PBEsol (partly with r²SCAN force constants) + T-matrix and Boltzmann transport gives Mo<sub>C</sub> in β-SiC (charge +2, Mo relaxed off the site, no free-carrier scattering, 1e20 defects/cm³) (remark: the same calculation in r2SCAN missed its lab check on dopants that give free carriers; the defect's scattering is probably a little low; from a small supercell, whose images affect the defect strongly) a mean phonon-defect scattering rate (2 THz) of 2.1 ns⁻¹, a mean phonon-defect scattering rate (3 THz) of 60 ns⁻¹, a mean phonon-defect scattering rate (4 THz) of 300 ns⁻¹, a mean phonon-defect scattering rate (6 THz) of 140 ns⁻¹, a mean phonon-defect scattering rate (8 THz) of 180 ns⁻¹ and a mean phonon-defect scattering rate (12 THz) of 160 ns⁻¹.